Calculated properties

When the (010) surface of orthorhombic V$_{3}$C [Pnma, #62] (9.8 Å film) is calculated with r2SCAN, the mean nearest-neighbor separation is 2.053 Å, the film thickness (nucleus to nucleus) is 8.742 Å and the closest atom–atom distance is 1.975 Å.
We ran r2SCAN on the (001) surface of TaW2Mo8 [C2/m] (11.9 Å film) and found that its mean nearest-neighbor separation is 2.624 Å, its film thickness (nucleus to nucleus) is 10.98 Å and its closest atom–atom distance is 2.521 Å.
We ran HSE06 on the (11$\bar{2}$0) surface of rhombohedral Sc$_{2}$Te$_{3}$ (scandium sesquitelluride) [R$\bar{3}$, #148] (10.6 Å film) and found that its mean nearest-neighbor separation is 2.831 Å, its film thickness (nucleus to nucleus) is 10.20 Å and its closest atom–atom distance is 2.739 Å.
We ran PBEsol on the (101) surface of tetragonal CaMnSb$_{2}$ [P4/nmm, #129] (4.0 Å film) (remark: not the ground state) and found that its mean nearest-neighbor separation is 2.786 Å, its film thickness (nucleus to nucleus) is 3.488 Å and its closest atom–atom distance is 2.564 Å.
When the (100) surface of orthorhombic Y$_{3}$Co [Pnma, #62] (10.3 Å film) is calculated with PBEsol, the mean nearest-neighbor separation is 2.651 Å, the film thickness (nucleus to nucleus) is 8.816 Å and the closest atom–atom distance is 2.434 Å.
When the (100) surface of TaNb3C2 [Pmn21] (6.1 Å film) is calculated with r2SCAN, the mean nearest-neighbor separation is 2.107 Å, the film thickness (nucleus to nucleus) is 4.655 Å and the closest atom–atom distance is 2.051 Å.
We ran r2SCAN on the (010) surface of monoclinic TiNbAl$_{6}$ [C2/m, #12] (9.5 Å film) and found that its mean nearest-neighbor separation is 2.688 Å, its film thickness (nucleus to nucleus) is 7.722 Å and its closest atom–atom distance is 2.657 Å.
When the (010) surface of monoclinic AuAg$_{3}$ [C2/m, #12] (7.2 Å film) is calculated with r2SCAN, the mean nearest-neighbor separation is 2.823 Å, the film thickness (nucleus to nucleus) is 5.668 Å and the closest atom–atom distance is 2.794 Å.
When the (100) surface of tetragonal NaZnAsO$_{4}$ (sodium zinc arsenate) [I$\bar{4}$, #82] (7.7 Å film) is calculated with r2SCAN, the mean nearest-neighbor separation is 1.809 Å, the film thickness (nucleus to nucleus) is 7.168 Å and the closest atom–atom distance is 1.648 Å.
We ran PBEsol on the (110) surface of lautite (CuAsS) [Pnma, #62] (5.3 Å film) and found that its mean nearest-neighbor separation is 2.251 Å, its film thickness (nucleus to nucleus) is 3.972 Å and its closest atom–atom distance is 2.164 Å.
When the (10$\bar{1}$0) surface of hexagonal MoPd$_{5}$ [P$\bar{6}$2m, #189] (12.4 Å film) is calculated with r2SCAN, the mean nearest-neighbor separation is 2.708 Å, the film thickness (nucleus to nucleus) is 11.00 Å and the closest atom–atom distance is 2.662 Å.
When the (100) surface of orthorhombic CoIn$_{2}$ [Fddd, #70] (3.9 Å film) is calculated with r2SCAN, the mean nearest-neighbor separation is 2.553 Å, the film thickness (nucleus to nucleus) is 3.395 Å and the closest atom–atom distance is 2.417 Å.